formula & system & method & remark & log10 of the fractional coverage of physisorbed or chemisorbed intact molecules in equilibrium with the gas at 250 °C, not counting reactions \\
\hline
bare TiN(100) slab & bis(ethylcyclopentadienyl)ruthenium adsorbed on a full inhibitor layer of methanesulfonic acid (bound by MeSO3H → CH3SO3* + ½ H2; 5.6 per nm²), less one molecule per cell,, cell footprint 1.78 nm², gas pressure set to 10 Pa & transition-state theory on rev-vdW-DF2//r2SCAN+rVV10 & not checked against measurements; with estimated vibrations & -8.2 \\